crystal	space group	case	functional	remark	result
Mo$_{3}$GeSi$_{5}$	Fmm2	neutral Mo vacancy (next to 1 Ge and 9 Si), 27-atom cell	AM05	doubtful: the average over energy may be far from the value at the Fermi level itself, and can even change the other way	density of states within about 0.4 eV of the Fermi level 0.159 states/eV per atom
BeZnO2	P3m1	(11-20) surface, 4.5 Å film	HSE06 hybrid DFT	-	ionization potential 7.31 eV